| formula | space group | system | method | remark | E_surf [J m-2] |
|---|---|---|---|---|---|
| (10-10) Al1 As2 Hf6 surface | P-62m | slab thickness = 6.3 Å | HSE06 | doubtful: it includes the strain energy of another functional's geometry | 1.8 |
| (110) Au1 Pd1 Zr4 surface | P4/mmm | slab thickness = 9.3 Å | PBEsol | - | 1.9 |
| (001) In3 Te1 surface | Pnma | slab thickness = 9.7 Å | PBEsol | - | 0.3 |
| (100) Pt7 Sn3 surface | C2/m | slab thickness = 22.8 Å | PET-OMat-S (machine-learned potential) | - | 0.8 |